Simulation summary

When C on Al's site in wurtzite AlN (P63mc) (charge 0, spin 1/2, about Cs symmetry, nucleus: Al with 4 N at 1.87 to 1.94 Å, 2.76 Å from the atom with the most spin, mean of 2 alike) is calculated with PBEsol on HSE06 geometries (remark: the isotropic part lacks core polarization), the isotropic ²⁷Al hyperfine coupling a is 16.3 MHz and the axial ²⁷Al hyperfine coupling b (A∥ = a + 2b) is 1.57 MHz.
When In on the Al site in alpha-aluminium oxide (charge -1, spin 1/2, about C3 symmetry, nucleus: Al with 6 O at 1.85 to 1.99 Å, 4.84 Å from the atom with the most spin, mean of 3 alike) is calculated with PBEsol on HSE06 geometries (remark: this charge is never the stable one; the isotropic part lacks core polarization), the isotropic ²⁷Al hyperfine coupling a is 18.1 MHz and the axial ²⁷Al hyperfine coupling b (A∥ = a + 2b) is 0.29 MHz.